Calculations on tetragonal Cs2NiPdC4N4Br2 in No. 139 with r2SCANh yield a calculated band-gap energy of 3.0 eV.
With PBEsol, we obtain for CsUHfTe5 in Pmma a ΔHf of -0.8 eV atom⁻¹.
With r2SCAN, we obtain for monoclinic VFe2S4 in No. 6 a ΔHf of -0.6 eV atom⁻¹.
Calculations on the (0001) surface plane of hexagonal Fe3Pt in No. 194 (19.2 Å slab) with MEAM (force field) yield a surface energy of 2.3 J/m2.
With r2SCAN+D3(BJ), we obtain for the (10-10) surface plane of trigonal TiNb2Ru3 in No. 164 (11.4 Å slab) a workfunction of 3.9 eV.
Calculations on the (1 0 0) surface plane of tetragonal PtAgCu2 in No. 139 (6.0 Å slab) with HSE03 yield a calculated band-gap energy of 0.0 eV.
With r2SCAN+rVV10, we obtain for Ni3Cu3Al2 in R3m a near-Fermi-level density of states (DOS, window half-width ≈ 0.4 eV) of 0.514 states/eV per atom.
With rVV10, we obtain for Pd substituting for Sb (5-fold site) in stibnite Sb2S3 in Pnma (1 in 16) a cell spin magnetic moment of 1 μ_B and a max. atomic spin moment ms of 0.338 μ_B.
Calculations on the (1 1 0) surface plane of antifluorite Li2S in No. 225 (16.1 Å slab) with PBEsol yield an ionisation energy of 5.4 eV.
Calculations on monoclinic TaIrSi in No. 11 with r2SCAN yield an a-axis length of 6.389 Å, a cell parameter along the b axis of 3.793 Å and a c lattice constant of 10.94 Å.
Calculations on Na2CdSiSe4 in I-42m with AM05 yield an electron effective mass of 0.19 m_e.
Calculations on a substitutional C impurity at the O site (CO) (site 1 of 4) in tetragonal Ba2Nb5O9 in No. 123 (1 out of 18) with r2SCAN+SOC yield a near-Fermi-level density of states (DOS, window half-width ≈ 0.4 eV) of 0.252 states/eV per atom.
With r2SCAN, we obtain for orthorhombic HfTa2Zr3GaBi2 in No. 38 a near-Fermi-level density of states (DOS, window half-width ≈ 0.4 eV) of 0.615 states/eV per atom.
Calculations on the (11-20) surface of PdNiIn3 in P-3m1 (8.9 Å film) with r2SCAN yield a workfunction of 4.4 eV.
With TM, we obtain for Mo substituting for Nb in PdNb2S6 in C2/m (1 in 6) a near-Fermi-level density of states (DOS, window half-width ≈ 0.4 eV) of 0.196 states/eV per atom.
Calculations on the (0 0 1) surface plane of tetragonal Nb2Ru in No. 139 (14.4 Å slab) with r2SCAN yield a surface energy of 3.3 J/m2.
Calculations on a substitutional Bi impurity at the Se site (BiSe) in cinnabar-type HgSe (1 out of 12) with r2SCAN+D3(BJ) yield a cell spin magnetic moment of 1 μ_B and a max. atomic spin moment ms of 0.296 μ_B.
Calculations on a neutral S-on-W antisite (SW) (next to 4 S and 2 Se) in monoclinic ordered WS1.5Se0.5 in No. 7 (48-site supercell, all Δμ = 0 relative to the elemental phases) with r2SCAN+D3(BJ)-ATM yield a formation enthalpy of 5.8 eV.
With BLYP, we obtain for a substitutional Cd impurity at the Cu site (CdCu) in monoclinic CuAl2Se3I in No. 8 (25% Cd-doped) a calculated largest Eg near the Fermi energy of 1.026 eV and a calculated ε(lowest unoccupied) − ε(highest occupied) of 0.000 eV.
With LDA, we obtain for the (0 0 1) surface plane of monoclinic Ca4IrZn in No. 15 (11.0 Å slab) a near-Fermi-level density of states (DOS, window half-width ≈ 0.2 eV) of 0.760 states/eV per atom.
With r2SCAN, we obtain for orthorhombic KH2CoPO5 in No. 31 (remark: doubtful) a calculated largest Eg near the Fermi energy of 1.517 eV and a calculated ε(lowest unoccupied) − ε(highest occupied) of 1.517 eV.
Calculations on a substitutional Hg impurity at the Li site (HgLi) in orthorhombic LiBeSb in No. 36 (1 out of 8) with PBEsol yield a calculated largest Eg near the Fermi energy of 0.467 eV and a calculated ε(lowest unoccupied) − ε(highest occupied) of 0.000 eV.
Calculations on a (0001) film of V4Mo (about 9 Å thick ({111} on the underlying cubic axes), with Ti for the outermost V) with r2SCAN (remark: doubtful) yield a magnetic moment of 0.5 μB/atom.
Calculations on the (1 0 0) surface plane of orthorhombic NaCaClBr2 in No. 63 (6.2 Å slab) with r2SCAN+D3(BJ) yield a conduction band minimum below the vacuum level of 1.5 eV.
With r2SCAN+D4, we obtain for the (100) surface of LaAg2Al2 in I4/mmm (6.7 Å film) a surface energy of 1.3 J/m2.
With r2SCAN, we obtain for K2RbTlCd2Si2S8 in P222 a ΔHf of -1.0 eV atom⁻¹.
Calculations on cubic AcSCl in No. 216 with optB86b-vdW yield a calculated largest Eg near the Fermi energy of 3.632 eV and a calculated ε(lowest unoccupied) − ε(highest occupied) of 3.632 eV.
Calculations on monoclinic Rb2HOBr in No. 11 with HSE06 yield an atomic volume of 27 Å³ per atom.
With TM, we obtain for Bi2Te2Se in P21/m (remark: doubtful: it includes the strain energy of another functional's geometry) a ΔHf of -0.2 eV atom⁻¹. When Bi2Te2Se (R-3m) is measured, the formation enthalpy is -112 kJ/mol.
Calculations on the (010) surface of Ru3Pt2Ni in Cm (6.8 Å film) with HSE03 yield a calculated band-gap energy of 0.0 eV.
Calculations on a neutral C vacancy (next to 4 Mo and 2 W) in WMo5C3 in Cm (36-atom cell) with HSE12s yield a near-Fermi-level density of states (DOS, window half-width ≈ 0.4 eV) of 0.396 states/eV per atom.
Calculations on the (10-11) surface plane of trigonal CaZn2P2 in No. 164 (12.3 Å slab) with PET-OMAD-S (machine-learned potential) yield a surface energy of 1.1 J/m2.